Simulation summary

According to r2SCAN shifted to the HSE06 gap, monoclinic ordered Cd₀.₅Zn₀.₅O (Cm) has a calculated onset above band gap of 0.27 eV, an onset of direct absorption at 10 per μm of 2.36 eV, a direct absorption at 589 nm of 8.0 per μm and an efficiency of an ideal solar cell 0.5 μm thick by direct absorption of 24.7 %.
According to r2SCAN+U+rVV10 shifted to the HSE06 gap, triclinic Ge₂VF₈ (P1̄) has a calculated onset above band gap of 0.06 eV, an onset of direct absorption at 10 per μm of 3.23 eV, a direct absorption at 589 nm of 0.00 per μm and an efficiency of an ideal solar cell 0.5 μm thick by direct absorption of 9.7 %.
According to r2SCAN shifted to the HSE06 gap + spin-orbit coupling, monoclinic BiICl₄ (C2/c) has a calculated onset above band gap of 0.07 eV, an onset of direct absorption at 10 per μm of 3.50 eV, a direct absorption at 589 nm of 0.00 per μm and an efficiency of an ideal solar cell 0.5 μm thick by direct absorption of 10.3 %.
At the r2SCAN shifted to the HSE06 gap level, monoclinic Li₃Eu₂NbN₄ (C2/c) shows a calculated onset above band gap of 0.06 eV, an onset of direct absorption at 10 per μm of 1.97 eV, a direct absorption at 589 nm of 17 per μm and an efficiency of an ideal solar cell 0.5 μm thick by direct absorption of 25.8 %.
According to r2SCAN+rVV10 shifted to the HSE06 gap, tetragonal BaSr₂CaSb₂O (I4mm) has a calculated onset above band gap of 0.02 eV, an onset of direct absorption at 10 per μm of 2.47 eV, a direct absorption at 589 nm of 5.0 per μm and an efficiency of an ideal solar cell 0.5 μm thick by direct absorption of 31.0 %.
According to r2SCAN+rVV10 shifted to the HSE06 gap, monoclinic LiPbLaSe₃ (P2₁/m) has a calculated onset above band gap of 0.43 eV, an onset of direct absorption at 10 per μm of 3.03 eV, a direct absorption at 589 nm of 0.00 per μm and an efficiency of an ideal solar cell 0.5 μm thick by direct absorption of 9.8 %.
According to r2SCAN+U shifted to the HSE06 gap, Ba3CoSb2O9 (P-3m1) has a calculated onset above band gap of 1.09 eV, an onset of direct absorption at 10 per μm of 4.17 eV, a direct absorption at 589 nm of 0.088 per μm and an efficiency of an ideal solar cell 0.5 μm thick by direct absorption of 8.5 %.
According to r2SCAN+rVV10 shifted to the HSE06 gap, monoclinic RbAuI₂Br₂ (P2₁/c) has a calculated onset above band gap of 0.07 eV, an onset of direct absorption at 10 per μm of 1.75 eV, a direct absorption at 589 nm of 31 per μm and an efficiency of an ideal solar cell 0.5 μm thick by direct absorption of 27.3 %.
According to r2SCAN+rVV10 shifted to the HSE06 gap, TiS2 (R-3m) has a calculated onset above band gap of 0.59 eV, an onset of direct absorption at 10 per μm of 1.23 eV, a direct absorption at 589 nm of 23 per μm and an efficiency of an ideal solar cell 0.5 μm thick by direct absorption of 10.9 %.
According to r2SCAN+U shifted to the HSE06 gap, triclinic Cu₂CoSeO₆ (P1̄) has a calculated onset above band gap of 0.09 eV, an onset of direct absorption at 10 per μm of 2.18 eV, a direct absorption at 589 nm of 2.8 per μm and an efficiency of an ideal solar cell 0.5 μm thick by direct absorption of 20.2 %.
At the r2SCAN+rVV10 shifted to the HSE06 gap level, BaU2Te5 (I4/mcm) shows a calculated onset above band gap of 0.30 eV, an onset of direct absorption at 10 per μm of 1.12 eV, a direct absorption at 589 nm of 24 per μm and an efficiency of an ideal solar cell 0.5 μm thick by direct absorption of 14.5 %.
At the r2SCAN shifted to the HSE06 gap + spin-orbit coupling level, KNa2At3 (I4/mmm) shows a calculated onset above band gap of 0.04 eV, an onset of direct absorption at 10 per μm of 3.99 eV, a direct absorption at 589 nm of 0.00 per μm and an efficiency of an ideal solar cell 0.5 μm thick by direct absorption of 9.9 %.